DFT results

[DD-r2SCAN] A-La2O3, Ti_La defect, spin magnetic moments of 1 and 0 μB in charge states +2 and +1, respectively (remark: the host also self-traps holes; from an extrapolated curve; such barriers missed their lab check, and real ones can be far lower): classical barrier to hole trapping by the defect in charge state +1, from configuration-coordinate curves = 0.00 eV
[r2SCAN] monoclinic HfO2 in P21/c, monoclinic, Va_O–C_O pair, O sites with 4 Hf ligands, mean bond length 2.20 Å, and 3 Hf ligands, mean bond length 2.08 Å, net spin moment 0 μB when the charge is 0 and 1 μB when it is -1 (remark: the host also self-traps holes; such barriers missed their lab check, and real ones can be far lower): classical barrier to hole trapping by the defect in charge state -1, from configuration-coordinate curves = 2.03 eV, Marcus barrier for hole capture in charge state -1 = 1.90 eV
[HSE06] 4H-SiC in P63mc, Zn on Si's site, on the hexagonal site of Si, net spin 3 μB at charge +1 and 2 μB at charge 0 (remark: the spin is unsure; such barriers missed their lab check, and real ones can be far lower): classical barrier to hole trapping by the defect in charge state 0, from configuration-coordinate curves = 0.00 eV, Marcus barrier for hole capture in charge state 0 = 0.01 eV
[HSE06] rutile TiO2 in P42/mnm, tetragonal, Hg_Ti defect, spin magnetic moments of 1 and 0 μB in charge states +1 and 0, respectively (remark: one charge is never the lowest (negative U); depends on the cell's size; such barriers missed their lab check, and real ones can be far lower): classical e⁻ capture barrier (CCD curve crossing, q_initial = +1) = 0.74 eV, nonradiative electron capture barrier in the Marcus approximation, charge state +1 before capture = 0.75 eV
[DD-r2SCAN] ordered Hf0.5Zr0.5O2 in Pc, monoclinic, Ag_Hf defect, spin magnetic moments of 0 and 1 μB in charge states -1 and -2, respectively (remark: the host also self-traps holes; such barriers missed their lab check, and real ones can be far lower): classical barrier to hole trapping by the defect in charge state -2, from configuration-coordinate curves = 0.33 eV, Marcus barrier for hole capture in charge state -2 = 0.20 eV
[HSE06] Si, Na_i–Zn_Si pair, spin magnetic moments of 1 and 0 μB in charge states 0 and -1, respectively (remark: from an extrapolated curve; such barriers missed their lab check, and real ones can be far lower): classical e⁻ capture barrier (CCD curve crossing, q_initial = 0) = 0.35 eV, nonradiative electron capture barrier in the Marcus approximation, charge state 0 before capture = 0.64 eV, classical barrier to hole trapping by the defect in charge state -1, from configuration-coordinate curves = 0.09 eV, Marcus barrier for hole capture in charge state -1 = 0.02 eV
[DD-r2SCAN] wurtzite GaN in P63mc, interstitial Fe, net spin 4 μB at charge +2 and 3 μB at charge +1 (remark: such barriers missed their lab check, and real ones can be far lower): classical e⁻ capture barrier (CCD curve crossing, q_initial = +2) = 0.36 eV, nonradiative electron capture barrier in the Marcus approximation, charge state +2 before capture = 0.36 eV, Marcus barrier for hole capture in charge state +1 = 0.68 eV
[HISS] rutile SnO2 in P42/mnm, P on O's site, net spin 0 μB at charge +7 and 1 μB at charge +6, in a metastable form at charge +6 (remark: it has rearranged away from the named sites; one charge is never the lowest (negative U); an unsure charge correction; such barriers missed their lab check, and real ones can be far lower): classical barrier to hole trapping by the defect in charge state +6, from configuration-coordinate curves = 0.24 eV
[HSE06] zinc-blende Si0.5Ge0.5 in F-43m, cubic, Cu_Si defect, ordered compound, not a random alloy, M_tot(q = -1) = 0 μB, M_tot(q = -2) = 1 μB (remark: the spin is unsure; such barriers missed their lab check, and real ones can be far lower): classical e⁻ capture barrier (CCD curve crossing, q_initial = -1) = 0.31 eV, nonradiative electron capture barrier in the Marcus approximation, charge state -1 before capture = 0.28 eV, Marcus barrier for hole capture in charge state -2 = 1.15 eV
[HSE06] wurtzite AlN in P63mc, Sb on N's site, net spin 0 μB at charge 0 and 1 μB at charge -1 (remark: from an extrapolated curve; such barriers missed their lab check, and real ones can be far lower): classical e⁻ capture barrier (CCD curve crossing, q_initial = 0) = 0.29 eV, nonradiative electron capture barrier in the Marcus approximation, charge state 0 before capture = 0.29 eV
[r2SCAN] monoclinic ZrO2 in P21/c, monoclinic, Nb_Zr defect, spin magnetic moments of 0 and 1 μB in charge states +1 and 0, respectively (remark: from an extrapolated curve; such barriers missed their lab check, and real ones can be far lower): classical e⁻ capture barrier (CCD curve crossing, q_initial = +1) = 0.01 eV
[HSE06] β-Si3N4 in P63/m, hexagonal, H_i–H_i pair, M_tot = 1 μ_B at q = -1, M_tot = 0 μ_B at q = -2, metastable state at q = -1 (remark: one charge is never the lowest (negative U); the pair isn't bound at some charges; such barriers missed their lab check, and real ones can be far lower): classical e⁻ capture barrier (CCD curve crossing, q_initial = -1) = 0.34 eV, nonradiative electron capture barrier in the Marcus approximation, charge state -1 before capture = 0.75 eV, classical barrier to hole trapping by the defect in charge state -2, from configuration-coordinate curves = 1.62 eV, Marcus barrier for hole capture in charge state -2 = 0.28 eV
[DD-r2SCAN] CdTe, Te_i defect, spin magnetic moments of 1 and 0 μB in charge states +1 and 0, respectively (remark: from an extrapolated curve; such barriers missed their lab check, and real ones can be far lower): classical barrier to hole trapping by the defect in charge state 0, from configuration-coordinate curves = 0.05 eV
[r2SCAN] β-Ga2O3 in C2/m, monoclinic, Os_Ga defect, 6-coordinate Ga site, mean Ga–O bond length 2.00 Å, spin-only moments 2 μB (charge +1) and 1 μB (charge 0) (remark: the host also self-traps holes; such barriers missed their lab check, and real ones can be far lower): classical barrier to hole trapping by the defect in charge state 0, from configuration-coordinate curves = 1.18 eV, Marcus barrier for hole capture in charge state 0 = 1.23 eV
[DD-r2SCAN] zircon-type ZrSiO4, Va_O defect, spin magnetic moments of 0 and 1 μB in charge states +2 and +1, respectively (remark: one charge is never the lowest (negative U); one vibration describes it poorly; such barriers missed their lab check, and real ones can be far lower): classical barrier to hole trapping by the defect in charge state +1, from configuration-coordinate curves = 0.75 eV, Marcus barrier for hole capture in charge state +1 = 0.47 eV
[HSE06] h-BN in P63/mmc, hexagonal, Mg_B defect, spin magnetic moments of 1 and 0 μB in charge states 0 and -1, respectively (remark: it has rearranged away from the named sites; from an extrapolated curve; such barriers missed their lab check, and real ones can be far lower): classical barrier to hole trapping by the defect in charge state -1, from configuration-coordinate curves = 1.13 eV
[DD-r2SCAN] bixbyite In2O3 in Ia-3, cubic, Va_In–Zn_In pair, on In bonded to 6 O at 2.18 Å on average and In bonded to 6 O at 2.19 Å on average, magnetization 0 μB per cell at charge -2 and 1 μB per cell at charge -3, not the lowest-energy form at charge -2 (remark: one charge is never the lowest (negative U); a lower electronic state was found; the pair isn't bound at some charges; one vibration describes it poorly; the host also self-traps holes; such barriers missed their lab check, and real ones can be far lower): classical barrier to hole trapping by the defect in charge state -3, from configuration-coordinate curves = 0.02 eV
[DD-r2SCAN] diamond-cubic Ge in Fd-3m, Si on Ge's site next to interstitial H, net spin 0 μB at charge +1 and 1 μB at charge 0 (remark: one charge is never the lowest (negative U); from an extrapolated curve; such barriers missed their lab check, and real ones can be far lower): classical e⁻ capture barrier (CCD curve crossing, q_initial = +1) = 0.15 eV, nonradiative electron capture barrier in the Marcus approximation, charge state +1 before capture = 0.07 eV, Marcus barrier for hole capture in charge state 0 = 1.85 eV
[r2SCAN] InP, Ag_In defect, spin magnetic moments of 2 and 1 μB in charge states 0 and -1, respectively (remark: from an extrapolated curve; such barriers missed their lab check, and real ones can be far lower): classical e⁻ capture barrier (CCD curve crossing, q_initial = 0) = 1.42 eV, classical barrier to hole trapping by the defect in charge state -1, from configuration-coordinate curves = 0.13 eV
[r2SCAN] tetragonal SrTiO3 in I4/mcm, Hg on Ti's site, net spin 1 μB at charge -1 and 0 μB at charge -2 (remark: one charge is never the lowest (negative U); the carrier changes its orbital on the way; depends on the cell's size; may include a distortion of the host itself; such barriers missed their lab check, and real ones can be far lower): classical e⁻ capture barrier (CCD curve crossing, q_initial = -1) = 0.34 eV, nonradiative electron capture barrier in the Marcus approximation, charge state -1 before capture = 0.23 eV, Marcus barrier for hole capture in charge state -2 = 0.01 eV
[HISS] alpha-Al2O3 in R-3c, rhombohedral, Ag_i defect, M_tot = 1 μ_B at q = 0, M_tot = 0 μ_B at q = -1, metastable state at q = 0 (remark: one charge is never the lowest (negative U); such barriers missed their lab check, and real ones can be far lower): classical e⁻ capture barrier (CCD curve crossing, q_initial = 0) = 0.05 eV, nonradiative electron capture barrier in the Marcus approximation, charge state 0 before capture = 0.02 eV
[HISS] GaAs, Bi_Ga defect, spin magnetic moments of 1 and 0 μB in charge states +1 and 0, respectively (remark: such barriers missed their lab check, and real ones can be far lower): classical e⁻ capture barrier (CCD curve crossing, q_initial = +1) = 0.81 eV, nonradiative electron capture barrier in the Marcus approximation, charge state +1 before capture = 0.86 eV, classical barrier to hole trapping by the defect in charge state 0, from configuration-coordinate curves = 2.11 eV, Marcus barrier for hole capture in charge state 0 = 1.61 eV
[HSE06] rhombohedral LaAlO3 in R-3c, vacancy of Al, net spin 1 μB at charge -2 and 0 μB at charge -3 (remark: one charge is never the lowest (negative U); the carrier changes its orbital on the way; from an extrapolated curve; such barriers missed their lab check, and real ones can be far lower): classical barrier to hole trapping by the defect in charge state -3, from configuration-coordinate curves = 0.00 eV
[DD-r2SCAN] α-quartz SiO2 in P3221, Zr on Si's site next to Zr on Si's site, net spin 0 μB at charge 0 and 1 μB at charge -1, in a metastable form at charge 0 (remark: the same atoms are lower as another defect; the pair isn't bound at some charges; the carrier changes its orbital on the way; from an extrapolated curve; such barriers missed their lab check, and real ones can be far lower): classical e⁻ capture barrier (CCD curve crossing, q_initial = 0) = 0.01 eV
[HSE06] GaP, Cl_P defect, spin magnetic moments of 0 and 1 μB in charge states +2 and +1, respectively (remark: one charge is never the lowest (negative U); such barriers missed their lab check, and real ones can be far lower): classical e⁻ capture barrier (CCD curve crossing, q_initial = +2) = 2.14 eV, nonradiative electron capture barrier in the Marcus approximation, charge state +2 before capture = 1.43 eV
[DD-r2SCAN] CuAu-type In0.5Ga0.5As, Cr_Ga defect, spin magnetic moments of 3 and 4 μB in charge states 0 and -1, respectively (remark: from an extrapolated curve; such barriers missed their lab check, and real ones can be far lower): classical barrier to hole trapping by the defect in charge state -1, from configuration-coordinate curves = 0.28 eV
[r2SCAN] cuprite Cu2O, Cl_O defect, spin magnetic moments of 0 and 1 μB in charge states +1 and 0, respectively (remark: it has rearranged away from the named sites; one charge is never the lowest (negative U); one vibration describes it poorly; one charge would lose its carrier to a band; from an extrapolated curve; such barriers missed their lab check, and real ones can be far lower): classical e⁻ capture barrier (CCD curve crossing, q_initial = +1) = 0.79 eV
[HISS] MgO in Fm-3m, Hg on Mg's site, net spin 0 μB at charge 0 and 1 μB at charge -1 (remark: such barriers missed their lab check, and real ones can be far lower): classical e⁻ capture barrier (CCD curve crossing, q_initial = 0) = 0.00 eV, nonradiative electron capture barrier in the Marcus approximation, charge state 0 before capture = 0.00 eV
[r2SCAN] InGaZnO4 in P2/m, W on In's site next to interstitial O, with its cations ordered, on the In site with 6 O neighbours at a mean 2.19 Å, net spin 0 μB at charge +1 and 1 μB at charge 0, in a metastable form at charge +1 (remark: one charge would lose its carrier to a band; such barriers missed their lab check, and real ones can be far lower): classical e⁻ capture barrier (CCD curve crossing, q_initial = +1) = 0.29 eV, classical barrier to hole trapping by the defect in charge state 0, from configuration-coordinate curves = 0.34 eV
[HSE06] cubic Y2O3 in Ia-3, Al on Y's site, on the Y site with 6 O neighbours at a mean 2.28 Å, net spin 2 μB at charge +2 and 1 μB at charge +1 (remark: the carrier changes its orbital on the way; the host also self-traps holes; from an extrapolated curve; such barriers missed their lab check, and real ones can be far lower): classical barrier to hole trapping by the defect in charge state +1, from configuration-coordinate curves = 0.05 eV, Marcus barrier for hole capture in charge state +1 = 0.06 eV
[r2SCAN] hafnon (HfSiO4), Sb_Hf defect, spin magnetic moments of 1 and 0 μB in charge states -4 and -5, respectively (remark: one charge is never the lowest (negative U); it has rearranged away from the named sites; an unsure charge correction; such barriers missed their lab check, and real ones can be far lower): classical e⁻ capture barrier (CCD curve crossing, q_initial = -4) = 0.15 eV, nonradiative electron capture barrier in the Marcus approximation, charge state -4 before capture = 0.15 eV